DFT results

P42/mnm MgF2(110) on a C2/c Y2SiO5(10-1) substrate | r2SCAN+rVV10 | work of separation 1.20 J/m² | shortest distance across 1.97 Å | interface dipole 0.284 eV
CuPd(110) on N-terminated MoN(11−20) (δ-MoN structure) | r2SCAN+rVV10 | work of separation 2.06 J/m² | work of adhesion (at most twice the metal's surface energy) 2.06 J/m² | contact angle 86.9 degrees | spacing 0.998 Å
Cmcm BaPdS2(110) on a Pm-3m BaSnO3(110) substrate | r2SCAN+rVV10 | work of separation 0.674 J/m² | shortest distance across 2.60 Å | interface dipole -0.868 eV
I41md NbP(101) on P213 CoSi(100) | r2SCAN+rVV10 | work of separation 3.15 J/m² | shortest distance across 2.09 Å | contact potential -0.0950 eV
Immm Na2PtO2(011) on Cmc21 Cs2Se3(110) | r2SCAN+rVV10 | work of separation 0.401 J/m² | shortest distance across 2.78 Å | interface dipole -0.705 eV
Fm-3m CeO2(111) on a Pmn21 Ag3PS4(010) substrate | r2SCAN+rVV10 | work of separation 0.552 J/m² | shortest distance across 2.34 Å | interface dipole -0.733 eV
R-3 TiNb3O6(10-11) on a Pm-3m SrTiO3(110) substrate | r2SCAN+rVV10 | work of separation 1.83 J/m² | shortest distance across 1.81 Å | interface dipole 0.380 eV
Pm-3m LaAlO3(110) on an I-42d ZnGeP2(110) substrate | r2SCAN+rVV10 | work of separation 1.48 J/m² | shortest distance across 1.89 Å | interface dipole -1.79 eV
Fm-3m Pt(111) on P6/mmm TaB2(0001), fit 3 | r2SCAN+rVV10 | work of separation 6.04 J/m² | shortest distance across 2.51 Å | contact potential 0.895 eV
Im-3m Na(110) on an I41/amd GdVO4(100) substrate | r2SCAN+rVV10 (remark: this method failed a lab check: work of separation) | work of separation 0.830 J/m²
R-3m NaLuS2(10-14) on a Fm-3m CaS(100) substrate | r2SCAN+rVV10 | work of separation 1.27 J/m² | shortest distance across 2.72 Å | interface dipole 0.448 eV
Pmc21 ScAlN2(010) [wurtzite (10-10)] on Fm-3m PbSe(100) | r2SCAN+rVV10 | work of separation 1.21 J/m² | shortest distance across 2.39 Å | interface dipole -1.33 eV